r2SCAN on r2SCAN+rVV10 geometries predicts that a surface Ir atom (bonded to 9 Ir, and to Cl of the adsorbate; level with the adsorbate-free surface's top heavy atom; one of 4 alike) beside reacted InCl3 (split into Cl2In (on Ir) and Cl (on Ir)) on bare Ir(111) slab (surface concentration Γ = 0.98 nm⁻²) (remark: other products may be lower) has a ground-state Bader charge of Ir of 0.05 e, a Bader atomic charge q(Ir) in the core-hole final state, hole charge counted of -0.11 e and a peak-to-peak variation of the initial-state iridium 4f7/2 shift among like atoms of 0.14 eV.